compound	symmetry	method	result	experimental value
AuYSrSTe₂	Cmcm	r2SCAN	ρ 6.599 g/cc; average nearest-neighbor distance 2.765 Å; a 4.313 Å; b 14.55 Å; unit cell dimension c 10.59 Å; ⟨dNN⟩ (Y site, 10-fold coordination) 3.188 Å	-
InTi3Ag2	P4/mmm	r2SCAN	ρ 7.367 g/cc; average nearest-neighbor distance 2.898 Å; avg. distance from Ti to its 8 NNs 2.902 Å	-
Cu₂O₃ (copper sesquioxide)	Fdd2	r2SCAN	ρ 5.930 g/cc; average nearest-neighbor distance 1.823 Å; a 9.617 Å; b 11.96 Å; unit cell dimension c 3.412 Å; ⟨dNN⟩ (Cu site, 4-fold coordination) 1.853 Å	-
InTi₄GeN₂	P6̄m2	r2SCAN	ρ 6.247 g/cc; average nearest-neighbor distance 2.277 Å; a 3.048 Å; unit cell dimension c 13.45 Å; ⟨dNN⟩ (In site, 12-fold coordination) 3.012 Å	-
AlW₂	P6₃/mmc	r2SCAN	ρ 14.24 g/cc; average nearest-neighbor distance 2.607 Å; a 4.500 Å; unit cell dimension c 5.249 Å; mean radius of the first coordination shell around the tungsten site 2.827 Å	-
PtCu	P4/nmm	r2SCAN	ρ 15.97 g/cc; average nearest-neighbor distance 2.550 Å; a 2.758 Å; unit cell dimension c 7.070 Å; ⟨dNN⟩ (Pt site, 12-fold coordination) 2.733 Å	PtCu (rhombohedral mineral, R-3m): density = 15.63 g/cm³ (calculated from X-ray cell)
In₂CuAsS₂	I4̄m2	r2SCAN	ρ 5.080 g/cc; average nearest-neighbor distance 2.446 Å; a 4.100 Å; unit cell dimension c 16.81 Å; ⟨dNN⟩ (S site, 4-fold coordination) 2.433 Å	-
Zn₂HgS₂Se	Imm2	r2SCAN	ρ 5.817 g/cc; average nearest-neighbor distance 2.402 Å; a 3.953 Å; b 3.987 Å; unit cell dimension c 17.18 Å; ⟨dNN⟩ (Hg site, 4-fold coordination) 2.599 Å	-